formula & system & theory & remark & energy change on reactive adsorption of the gas-phase molecule (negative if exothermic) [eV] \\
\hline
Si2Cl6 on p(2×2)-O/Ir(111), 0.25 ML O in fcc hollows & coverage 0.98 per nm², reacted: split into SiCl2 (on Ir and O), SiOCl3 (with O from the surface, on Ir) and Cl (on Ir), 1 Si-Si and 1 Si-Cl bonds opened & vdW-DF2 & not checked against measurements; other products may be lower & -3.59 \\
MoO2Cl2 adsorbed on bare AlN(10-10) & coverage 1.08 per nm², reacted: split into MoO2Cl (on Al and N) and Cl (on Al), 1 Mo-Cl bond opened & rev-vdW-DF2//r2SCAN+rVV10 & not checked against measurements; other products may be lower & -4.36 \\
SiH3(NiPr2) on the bare rhodium (111) surface & coverage 1.01 per nm², reacted: split into SiC6H14N (on Rh) and 3 × H (on Rh), 3 Si-H bonds opened & r2SCAN+rVV10 & this method missed its lab check; other products may be lower & -4.83 \\
acetic acid adsorbed on bare monoclinic HfO2(001) & coverage 0.95 per nm², reacted: split into C2H3O (on Hf and O) and OH (on Hf), 1 C-O bond opened & HSE06-D3//r2SCAN+rVV10 & the surface is metastable, as it has a lower form; other products may be lower & -3.64 \\